First-principles data

PET-OMat-S (machine-learned potential) predicts that CdZnGe$_{2}$Sb$_{4}$ (space group I$\bar{4}$) has an energy of formation of 0.02 eV/atom.
r2SCAN+SOC gives Li$_{2}$PbGeSe$_{2}$S$_{2}$ (space group Fmm2) an energy of formation of -0.87 eV/atom.
r²SCAN predicts that Al2GaInP4 (space group No. 38) has an energy of formation of -0.57 eV/atom.
GGA-PBEsol gives Mo$_{2}$Pt$_{3}$Ni (space group P$\bar{6}$m2) an energy of formation of -0.14 eV/atom.
SevenNet-0 (machine-learned potential) gives SrMg5Pd2 (space group Immm) an energy of formation of -0.43 eV/atom.
optB88-vdW predicts that MgHfRh4Zn2 (space group P4/mmm, no. 123) (remark: doubtful: it includes the strain energy of another functional's geometry) has an energy of formation of -0.62 eV/atom.
MACE-MPA-0 (machine-learned potential) gives Cs$_{3}$AgO$_{2}$ (space group Ibam) an energy of formation of -0.92 eV/atom.
TM gives TiGeO$_{4}$ (space group C2/m) (remark: doubtful: it includes the strain energy of another functional's geometry) an energy of formation of -2.40 eV/atom.
MACE-MPA-0 (machine-learned potential) gives CsK$_{3}$S$_{2}$ (space group P$\bar{4}$m2) an energy of formation of -1.03 eV/atom.
rMS-RPBEl gives chalcopyrite BeSiAs2 (space group I-42d) an energy of formation of -0.25 eV/atom.
PET-OMat-S (machine-learned potential) gives Mg$_{2}$HfZrN$_{4}$ (space group P2/m) an energy of formation of -1.48 eV/atom.
HSE predicts that LaFe2Si (space group R-3m) (remark: doubtful) has an energy of formation of -0.19 eV/atom.
PET-OMat-S (machine-learned potential) predicts that Nb$_{4}$Ru (space group Fmmm) has an energy of formation of -0.04 eV/atom.
GGA-PBEsol gives Cs$_{2}$KLa$_{3}$TeSe$_{5}$ (space group Cm) an energy of formation of -1.72 eV/atom.
r2SCAN+D3(BJ) gives BaRh$_{2}$Ga (space group R$\bar{3}$m) an energy of formation of -0.47 eV/atom.
r²SCAN predicts that Ag$_{2}$CdSiS$_{4}$ (space group I$\bar{4}$2m) has an energy of formation of -0.58 eV/atom.
HSE predicts that BaInP (space group P3m1) (remark: doubtful: it includes the strain energy of another functional's geometry) has an energy of formation of -0.75 eV/atom.
GGA-PBEsol predicts that LiCd$_{2}$Ti$_{6}$C$_{3}$ (space group Cm) has an energy of formation of -0.55 eV/atom.
BEEF-vdW gives ZrSnS$_{2}$Se$_{2}$ (space group Pm) an energy of formation of -0.88 eV/atom.
HSE gives Ag$_{2}$TiS$_{3}$ (space group Cc) an energy of formation of -0.77 eV/atom.
PET-OMAD-S (machine-learned potential) predicts that Pd$_{5}$Sn (space group C2) has an energy of formation of -0.35 eV/atom.
PET-OMat-S (machine-learned potential) gives CdHg$_{3}$Sb$_{4}$As$_{4}$ (space group R3m) (remark: doubtful: it relaxed to a cell whose proportions differ from the given one's by over 8%) an energy of formation of 0.06 eV/atom.
r²SCAN predicts that In$_{6}$P$_{3}$NSb$_{2}$ (space group P3m1) has an energy of formation of -0.10 eV/atom.
DFT-LDA predicts that GaAl$_{3}$P$_{2}$As$_{2}$ (space group R3m) has an energy of formation of -0.48 eV/atom.